Simulation summary

crystal & symmetry & system & method & result \\
\hline
trigonal NiAuAgIn$_{2}$ intermetallic & P3m1, No. 156 & - & DFT (PBEsol) & lattice constant a 4.419 Å; lattice constant c 5.492 Å \\
tetragonal Y$_{2}$AgSn intermetallic & P4/mmm, No. 123 & - & DFT (r2SCAN) & lattice constant a 5.036 Å; lattice constant c 3.991 Å \\
orthorhombic HfTiBi intermetallic & Pnma, No. 62 & - & DFT (r2SCAN) & lattice constant a 7.288 Å; lattice constant b 3.854 Å; lattice constant c 9.133 Å; density 11.27 g/cm³; mean distance to the nearest neighbour 2.873 Å; shortest distance between two atoms 2.818 Å \\
trigonal potassium pentavanadate & P31m, No. 157 & N$_{\mathrm{O}}$ (site 1 of 4), 1 out of 28 & DFT (r2SCAN) & lattice constant a 8.658 Å; lattice constant c 5.078 Å; mean distance from the doped site to its nearest neighbour 1.719 Å; change in volume per atom 0.589 % \\